First-principles data

cubic pyrochlore Re₂Cd₂O₇; r2SCAN; spin moment at the Re site 0.90 μ_B